formula	case	functional	remark	result
melt-quenched amorphous N-Si (42.9 at.% Si, balance N)	Os at the Si position (OsSi)	HSE06	this method missed its lab check in oxides; a learned potential made the glass	std. dev. over sites, vertical level vs. VBM, +2 → +1 0.38 eV; std. dev. over sites, vertical level vs. VBM, +1 → 0 0.41 eV; std. dev. over sites, vertical level vs. VBM, 0 → +1 0.35 eV; std. dev. over sites, vertical level vs. VBM, 0 → -1 0.40 eV; std. dev. over sites, vertical level vs. VBM, -1 → 0 0.63 eV; std. dev. over sites, vertical level vs. VBM, -2 → -1 0.51 eV
melt-quenched amorphous O0.6La0.4	Cu at the La position (CuLa)	HSE06	this method missed its lab check; a learned potential made the glass	std. dev. over sites, vertical level vs. VBM, -1 → -2 0.26 eV; std. dev. over sites, vertical level vs. VBM, -2 → -1 0.36 eV
melt-quenched amorphous O0.6Sc0.4	interstitial Cu atom (Cu_{i})	HSE06	this method missed its lab check; a learned potential made the glass; often inside a band	std. dev. over sites, vertical level vs. VBM, +2 → +3 0.17 eV
melt-quenched amorphous Al0.4286O0.4286N0.1429	interstitial Ag atom (Ag_{i})	HSE06	this method missed its lab check in oxides; a learned potential made the glass; only 3 of 6 sites gave a value	std. dev. over sites, vertical level vs. VBM, +2 → +1 0.19 eV
melt-quenched amorphous O0.4545Si0.3636N0.1818	C at the N position (CN)	HSE06	this method missed its lab check in oxides; a learned potential made the glass; HSE06 spreads holes too much in silica; only 3 of 6 sites gave a value; often inside a band	std. dev. over sites, vertical level vs. VBM, 0 → +1 0.03 eV
melt-quenched amorphous O0.6667Sn0.3333	interstitial Ag atom (Ag_{i})	HSE06	this method missed its lab check; a learned potential made the glass; only 3 of 6 sites gave a value	std. dev. over sites, vertical level vs. VBM, +3 → +2 0.52 eV
amorphous Ta2O5	interstitial Co	HSE06	this method missed its lab check; a learned potential made the glass	std. dev. over sites, vertical level vs. VBM, +3 → +2 0.18 eV; std. dev. over sites, vertical level vs. VBM, +1 → +2 0.30 eV
melt-quenched amorphous O0.6Zn0.2Sn0.2	Mn at the Sn position (MnSn)	HSE06	this method missed its lab check; a learned potential made the glass	std. dev. over sites, vertical level vs. VBM, -1 → 0 0.28 eV; std. dev. over sites, vertical level vs. VBM, -2 → -1 0.15 eV
amorphous ZrSiO4	interstitial Ag	HSE06	this method missed its lab check; a learned potential made the glass; only 2 of 6 sites gave a value	std. dev. over sites, vertical level vs. VBM, +3 → +2 1.70 eV
melt-quenched amorphous O0.6364La0.1818Si0.1818	interstitial Ag atom (Ag_{i})	HSE06	this method missed its lab check; a learned potential made the glass; only 3 of 6 sites gave a value; often inside a band	std. dev. over sites, vertical level vs. VBM, +2 → +3 0.21 eV
amorphous HfSiO4	interstitial Au	HSE06	this method missed its lab check; a learned potential made the glass; often inside a band	std. dev. over sites, vertical level vs. VBM, +1 → +2 0.12 eV
melt-quenched amorphous O0.6667Zr0.3333	interstitial Ni atom (Ni_{i})	HSE06	this method missed its lab check; a learned potential made the glass; only 2 of 6 sites gave a value	std. dev. over sites, vertical level vs. VBM, +3 → +4 0.07 eV